Simulation summary

According to MACE-MPA-0+D3(BJ) (machine-learned potential), Ag3Sc2AlO6 (C2/m) has a bulk modulus of 139 GPa.
According to BEEF-vdW, the (100) face of tetragonal MgLaIrGe2 (No. 119) (12.5 Å thick film) has a density of states within about 0.2 eV of the Fermi level of 0.540 states/eV per atom.